According to PBEsol ΔSCF on r2SCAN+rVV10 geometries, an F atom (bonded to Hf of the surface) of reacted hexafluorobutadiene (split into C4F5 (on Hf and O) and F (on Hf)) on fluorine-terminated m-HfO₂(001) with a bridging F density of 7.6 nm⁻² (coverage 0.95 per nm²) (remark: its lab check passed, but had no case like this; one of several forms of this termination; the surface is metastable, as it has a lower form; other products may be lower) has a F 1s BE (vs. E_vac of the adsorbate-free surface, one-point calibration to experiment) of 689.79 eV.